Calculated properties

At the AFQMC level, Be4SiC3N8 [C2] shows an atomization energy per atom of 5.525 eV/atom.
At the AFQMC level, HgSiF6 [R-3] shows an atomization energy per atom of 4.026 eV/atom.
At the AFQMC level, Ca2SiGeO6 [Fm-3m] shows an atomization energy per atom of 5.689 eV/atom.
At the AFQMC level, ordered Al0.75Ga0.25O [#1] shows an atomization energy per atom of 5.531 eV/atom.
According to AFQMC, ordered CaSe0.5Te0.5 [#160] has an atomization energy per atom of 3.891 eV/atom.
At the AFQMC level, Sr2H3Br [#164] shows an atomization energy per atom of 3.079 eV/atom.
At the AFQMC level, Ag3H2F [#139] shows an atomization energy per atom of 2.411 eV/atom.
At the AFQMC level, SeTe2 [#1] shows an atomization energy per atom of 2.453 eV/atom.
According to AFQMC, SrC2-II [C2/c] has an atomization energy per atom of 5.739 eV/atom.
According to AFQMC, Cs3H2F [#164] has an atomization energy per atom of 2.407 eV/atom.
At the AFQMC level, NaLiClBr [#25] shows an atomization energy per atom of 3.259 eV/atom.
According to AFQMC, AlTe [R-3m] has an atomization energy per atom of 3.490 eV/atom.
At the AFQMC level, ZnGeO3 [#38] shows an atomization energy per atom of 4.479 eV/atom.
At the AFQMC level, AgBO2 [#9] shows an atomization energy per atom of 5.211 eV/atom.
According to AFQMC, Cs2AlH5 [#123] has an atomization energy per atom of 2.434 eV/atom.
At the AFQMC level, wurtzite AlAs shows an atomization energy per atom of 3.899 eV/atom. As measured, AlAs (F-43m) has a cohesive energy of 3.78 eV per atom.